Simulation summary

Crystal	Symmetry	Case	Theory	Result	experimental value
HfO2	P-3m1	sheet, 2 layers	LDA	E_vac − E_CBM 3.3 eV	HfO2 (phase not stated): electron affinity = 2.5 eV
ScCu₂InO₄	C2/m, #12	-	LDA	isotropic shear modulus μ (Hill approximation) 40.12 GPa; E_Hill 110.6 GPa; Poisson's ratio (Voigt–Reuss–Hill average) 0.379; polycrystalline P-wave velocity 6.012 km/s; speed of sound (shear waves, polycrystal) 2.655 km/s	-
PbSnTe₂	R-3m, #166	(11-20)-oriented surface, 4.5 Å film	WC	VBM depth below vacuum 4.5 eV	-
CaHfPt₂	Amm2, #38	(010)-oriented surface, 5.1 Å film	LDA	E_surf 1.6 J m⁻²	-
CoAl6	I4/mmm	(100) surface, 4.2 Å film	PBEsol	workfunction 4.2 eV	-
SrHg	Pm-3m, #221	indium substituting for mercury, 1 in 16	r2SCAN+D3(BJ)-ATM	substitution energy E_sub 0.1 eV	-
MgSn₃Zn₂O₆	Pm, #6	neutral vacancy on the oxygen sublattice (next to 3 Sn and 1 Zn), 24-atom cell, from the pure elements	PBE+D3(BJ)	defect formation enthalpy ΔHf 3.2 eV	-
InAlO₃	R3m, #160	-	PBE	incompressibility 182 GPa	-